First-principles data

V2WMoS8 [Pmm2]; r2SCAN meta-GGA; computed bandgap energy: 0.00 eV